r2SCAN+rVV10 predicts that the band of the rock of CH2 bonded to C and Mo (one mode per cell) at the reacting site after the step O-MoCl4* + AlEt3 → O-MoEtCl3* + AlEt2Cl (earlier: MoCl5 binds at O-H and loses Cl as HCl) on hydroxylated α-cristobalite SiO2(101) (single silanols, 4.9 OH/nm²) (1.6 nm² cell) (remark: not checked against measurements; the product may have lower forms) has an IR intensity per cell with the field normal to the surface of 0.0 km/mol.